DFT results

Crystal  Space group  Method  Enthalpy of formation [eV/atom]
Ba2UO2(PO4)2  C2/m  r2SCAN  -3.10
Mn3FeAl4  P4/mmm, #123  r2SCAN  -0.29
VCd16Sn15As24P8  P1, #1  r2SCAN+rVV10  -0.17
NbSe2  P63/mmc, #194  vdW-DF-cx  -0.88
Sc2W3Si4  Pnma, #62  r2SCAN  -0.60
Ga(CH2N2)(CH4N2)(CH5PO3N2)2(PO3)(OH)2·H2O  P1, #1  HSE06+D3  -0.85
LiGe3SbTe5  P1, #1  HSE06  -0.23
BiScSe  P4/nmm, #129  r2SCAN+rVV10  -1.19
Ca3Sn2O7  Cmc21  r2SCAN+rVV10  -2.68
Mg2HgSe3  I-4m2  r2SCAN+rVV10  -1.03
KNb3O8  Cmcm, #63  HSE06  -2.72
Y3Al4  Immm  r2SCAN  -0.50
Ti6Fe7Al16  Fm-3m, #225  r2SCAN  -0.33
ErCuW2O8  P2/c, #13  r2SCAN  -2.48
ordered Mg0.0625Hg0.5Cd0.4375O  C2/m, #12  HSE06  -0.79
tetragonal scheelite BiVO4  -  r2SCAN+rVV10  -2.17
Sr17Cu18AgP18  C2, #5  HSE06  -0.88
Ba3TaAs3O  Pnma  r2SCAN+rVV10  -1.70
Ca2Cu2Ge3  Cmcm, #63  r2SCAN  -0.48
Al2SnI8  C2/m, #12  r2SCAN+rVV10  -0.68
C12F12  P63/m, #176  r2SCAN+rVV10  -0.93
MgCd2O3  Cmc21  HSE06  -1.58
orthorhombic ZnSiN2  Pna21  r2SCAN+rVV10  -1.02
W3B2  P4/mbm  r2SCAN  -0.28
Pb5Zr5O14  P1, #1  r2SCAN+U+rVV10  -2.68
LiNi2O4  Imma, #74  r2SCAN+U+rVV10  -1.22
AlSiP3  Pnma, #62  r2SCAN  -0.38
Ga2SnTe  I-42d  LDA  -0.10
DyAgSb2  P4/nmm, #129  r2SCAN+rVV10  -0.72
Fe4CoGa  P4/mmm, #123  r2SCAN  -0.08
Dy4GeSe3  I4/mmm, #139  r2SCAN  -1.89
TmCrO3  Pnma, #62  r2SCAN+U+rVV10  -3.31